Pt2Eu [Fd-3m] was studied in DFT (PBE), where its calculated density equals 15.22 g/cc, its energy above the convex hull of competing phases equals -188 meV atom⁻¹, its crystal binding energy relative to isolated atoms equals 5.32 eV per atom and its N(E_F) equals 1.46 per eV per atom.
UPtAs [Cc] was studied in r2SCAN meta-GGA, where its mean atomic volume equals 21.4 A^3/atom.